Computed values

We ran PET-OMat-S (machine-learned potential) on PdPtGeSi (Pmn2_1) (2/2 superlattice) and found that its E_f is -0.53 eV per atom. When a sheet of Cr2Se2Te is calculated with rev-vdW-DF2, the E_f is -0.24 eV per atom. We ran DFT-PBEsol on ZrTiSi2 (Pmn2_1) and found that its E_f is -0.92 eV per atom. We ran DFT (r2SCAN) on CsVI3 (P6_3/mmc) and found that its E_f is -1.40 eV per atom. When AgCuNiSn (Pm) is calculated with DFT-PBE (remark: doubtful: it includes the strain energy of another functional's geometry), the E_f is 0.06 eV per atom. We ran PET-OMat-S (machine-learned potential) on TiWCo4Al2 (P4/mmm) (2/2 superlattice) and found that its E_f is -0.33 eV per atom. We ran DFT-PBEsol on NaAgAu2O2 (Cmme) (1 + 1 superlattice) (remark: doubtful) and found that its E_f is -0.39 eV per atom. When Ta2SnSiC4 (P3m1) (1/1 superlattice) is calculated with PET-MAD-S 1.6 (machine-learned potential), the E_f is 0.20 eV per atom. When A15 Nb3Ge is calculated with DFT (r2SCAN), the E_f is -0.33 eV per atom. When Bi2AlRuO6 (R3) (2 + 2 superlattice) is calculated with DFT (r2SCAN), the E_f is -1.68 eV per atom. When TaNbMo2As4 (Pm) (1/1 superlattice) is calculated with DFT-PBE, the E_f is -0.38 eV per atom. When AlInGa4P6 (P3m1) (1 + 1 superlattice) is calculated with MACE-MPA-0 (machine-learned potential), the E_f is -0.41 eV per atom.